Computed values

Fe1 Ge1 Os1 Rh1 [No. 216]
functional: HISS
average DOS within approximately ±0.2 eV of the Fermi level: 0.225 states/eV per atom
spin polarization near EF: 41.44 %
highest spin magnetic moment among all atomic sites: 3.629 Bohr magnetons

C1 Hf2 In1 Zr1 [No. 123]
functional: SCAN
average DOS within approximately ±0.2 eV of the Fermi level: 0.498 states/eV per atom

Cu1 Ir3 [No. 123]
functional: HISS
average DOS within approximately ±0.2 eV of the Fermi level: 0.490 states/eV per atom
average vF: 6.999 10⁵ m/s
G_Hill: 177.6 GPa
E_VRH: 447.1 GPa
c11: 623.9 GPa
c12: 156.9 GPa

Bi2Te3-type In2Te3 [R-3m], -2.4% uniaxial strain along [0001]
functional: LDA+SOC
average DOS within approximately ±0.2 eV of the Fermi level: 0.306 states/eV per atom

Ni2 Si2 Ta1 [No. 139]
functional: HSEsol
average DOS within approximately ±0.2 eV of the Fermi level: 0.236 states/eV per atom

As2 Ba1 Cu4 [No. 65], at p = 5 GPa
functional: r2SCAN+SOC
average DOS within approximately ±0.2 eV of the Fermi level: 0.372 states/eV per atom

ordered Si0.5Ge0.25Sn0.25 [No. 156], -3% biaxial strain in (10-10), no Poisson relaxation
functional: r²SCAN
average DOS within approximately ±0.2 eV of the Fermi level: 0.099 states/eV per atom
strain-induced change in total energy: 26.33 meV/atom
mean in-plane stress σ∥ (positive = tensile): -6.172 GPa

CaIn3Al [I4mm], at 2 GPa
functional: r²SCAN
average DOS within approximately ±0.2 eV of the Fermi level: 0.224 states/eV per atom